First-principles data

formula & space group & system & method & result \\
\hline
FeCoO4 & - & isolated sheet, +1% biaxial strain in its plane & RPBE & density of states within about 0.2 eV of the Fermi level 0.621 states/eV per atom; spin polarisation near the Fermi level -59.02 %; largest spin moment on one atom 1.887 μB \\
orthorhombic GeSi11 & Pmm2, orthorhombic & - & Tersoff (force field) & volume 20.2 Å³/atom \\